{"formula": "Mn substituting for Al at the Σ5 (310)[001] symmetric tilt grain boundary in θ-CuAl2", "case": "solute coverage 1.1 atoms/nm²", "xc": "LDA + Landauer transport", "remark": "the same calculation in r2SCAN missed its lab check on pure metals' clean boundaries; may include another fault beside the boundary; what a magnetic solute adds depends strongly on the functional; may not be converged", "RA of the spin-up channel alone [fΩ m²]": 1.05, "RA of the spin-down channel alone [fΩ m²]": 1.16}
{"formula": "Co substituting for Sc at the Σ3 (112)[1-10] symmetric tilt grain boundary in L12 Al3Sc", "case": "1.22 solute atoms per nm²", "xc": "r2SCAN + Landauer transport", "remark": "this method missed its lab check on pure metals' clean boundaries; what a magnetic solute adds depends strongly on the functional; the functionals differ on the solute's moment; may not be converged", "RA of the spin-up channel alone [fΩ m²]": 3.95, "RA of the spin-down channel alone [fΩ m²]": 3.98}
{"formula": "CsCl-type RuAl bicrystal with Co-for-Ru substitution at its Σ5 (210)[001] symmetric tilt boundary", "case": "solute coverage 2.51 atoms/nm²", "xc": "LDA + Landauer transport", "remark": "the same calculation in r2SCAN missed its lab check on pure metals' clean boundaries; the functionals differ widely on the added resistance; what a magnetic solute adds depends strongly on the functional; may not be converged; its magnetic state is unsure", "RA of the spin-up channel alone [fΩ m²]": 3.67, "RA of the spin-down channel alone [fΩ m²]": 3.65}
{"formula": "Mn_Ni substitutional defect at the (011) twin boundary of MnP-type NiSi", "case": "solute coverage 1.51 atoms/nm²", "xc": "LDA + Landauer transport", "remark": "the same calculation in r2SCAN missed its lab check on pure metals' clean boundaries; what a magnetic solute adds depends strongly on the functional; the functionals differ on the solute's moment; may not be converged; its magnetic state is unsure", "RA of the spin-up channel alone [fΩ m²]": 3.82, "RA of the spin-down channel alone [fΩ m²]": 3.82}